1. CsCl-type indium(II) telluride: r2SCAN+rVV10 shear modulus μ 6 GPa, Young's modulus of elasticity 18 GPa
2. Mn5PdS8 (C2/m): r2SCAN shear modulus μ 22 GPa, Young's modulus of elasticity 61 GPa
3. Sr2ZnF2 (I4/mmm): r2SCAN shear modulus μ 17 GPa, Young's modulus of elasticity 43 GPa
4. SbP2O7 (P21/c): r2SCAN shear modulus μ 36 GPa, Young's modulus of elasticity 86 GPa